DFT results

bixbyite indium sesquioxide in Ia-3, no. 206, Mg(In)–Zr(In) center, charge +1, spin 1/2, on the In site with 6 O at a mean 2.18 Å and the In site with 6 O at a mean 2.19 Å, about C1 symmetry, nucleus: In with 5 O at 2.09 to 2.19 Å, 2.58 Å from the atom with the most spin
functional: HSE06
quadrupole coupling eQVzz/h of ¹¹⁵In: 147 MHz
field-gradient asymmetry η: 0.58
net spin on the atom (in its Voronoi cell): -0.005 electrons
net s spin on the atom (in its PAW sphere): -0.009 electrons
net p spin on the atom (in its PAW sphere): -0.008 electrons
net d spin on the atom (in its PAW sphere): 0.007 electrons

gallium mononitride (GaN), In(Ga)–Li(Ga) center, charge -1, spin 1/2, about Cs symmetry, nucleus: In with 4 N at 2.08 to 2.13 Å, part of the defect, 5.05 Å from the atom with the most spin
functional: HSE06
quadrupole coupling eQVzz/h of ¹¹⁵In: -115 MHz
field-gradient asymmetry η: 0.52
net spin on the atom (in its Voronoi cell): 0.002 electrons
net p spin on the atom (in its PAW sphere): 0.002 electrons
net d spin on the atom (in its PAW sphere): 0.001 electrons

indium gallium zinc oxide (InGaZnO4) in P2/m, no. 10, Li(Zn)–W(In) center, Ga and Zn ordered in rows, charge 0, spin 1, on the In site with 6 O at a mean 2.19 Å, about C1 symmetry, nucleus: In with 6 O at 2.14 to 2.24 Å, 3.35 Å from the atom with the most spin
functional: DD-PBE0 on HSE06 geometries
remark: sensitive to the k-mesh
quadrupole coupling eQVzz/h of ¹¹⁵In: 158 MHz
net spin on the atom (in its Voronoi cell): 0.017 electrons

zinc monoxide (ZnO), In(Zn)–N(O) center, charge +1, spin 1/2, about C1 symmetry, nucleus: In with 3 O at 2.05 to 2.07 Å and 1 N at 2.07 Å, part of the defect, 2.07 Å from the atom with the most spin
functional: r2SCAN on HSE06 geometries
quadrupole coupling eQVzz/h of ¹¹⁵In: -163 MHz
net spin on the atom (in its Voronoi cell): -0.004 electrons